crystal; space group; system; functional; lowest Γ-point phonon frequency excluding acoustic modes (imaginary reported as negative) [cm-1]
Sn₂GeS₃; P3̄m1, no. 164; -; PBE; -82.62
RuCrCN; P6₃mc, no. 186; -; SevenNet-l3i5 (machine-learned potential); -76.75
Cd₂AsBr; R3m, no. 160; -; LDA; 28.75
In₃PAs₂; I4̄m2, no. 119; under biaxial strain of -1.5% in the (001) plane; GFN1-xTB (tight binding); 19.18
TiNbGa₂; Pmmm, no. 47; -; SevenNet-l3i5 (machine-learned potential); 59.50
LaTi₂BiO₆; R32, no. 155; -; SevenNet-l3i5 (machine-learned potential); -50.51
CdHgSTe; P3m1, no. 156; -; SevenNet-0+D3(BJ) (machine-learned potential); 22.39
Li₆SiWO₈; P4̄2m, no. 111; -; PET-OMAD-S (machine-learned potential); -129.8
Li₂VNbO₆; R3̄, no. 148; -; PBEsol; -331.6
AuAgIn₂Sn₆; C2, no. 5; -; PET-OMat-S (machine-learned potential); 18.40
SrNi₂As₂; I4/mmm, no. 139; under biaxial strain of +3% in the (001) plane; PET-MAD-S 1.6 (machine-learned potential); -78.99
D019 MgCd3; P63/mmc; -; PET-OMat-S (machine-learned potential); 52.97